| Formula | Symmetry | Functional | Electron-phonon contribution to the band gap temperature coefficient at room temperature (fixed lattice) [meV/K] | Fixed-lattice el-ph contribution to ΔE_g(ZPR) [meV] | Vibrational correction to the static bandgap at room temperature without lattice expansion [meV] |
|---|---|---|---|---|---|
| YCuOSe | P4/nmm | r²SCAN | -0.09 | -111 | -111 |